crystal; space group; system; functional; result
SnGe2O6; C222; at 4 GPa; r²SCAN; "lattice constant a 5.411 Å; lattice constant b 9.377 Å; lattice constant c 6.168 Å; density 3.820 g/cm³; mean distance to the nearest neighbour 1.741 Å; shortest distance from Sn to its first shell of neighbours 1.916 Å"
Ge5SnN8; Pm; -; PBEsol; calculated band gap 1.28 eV
In2Ga2SSe3; P3m1; -2% biaxial strain in the (0001) plane; MACE-MPA-0+D3(BJ) (machine-learned potential); "energy relative to the unstrained cell 6.957 meV/atom; mean in-plane stress, positive in tension -2.116 GPa"
PdNiGe; Amm2; -; r²SCAN; density of states within about 0.2 eV of the Fermi level 0.256 states/eV per atom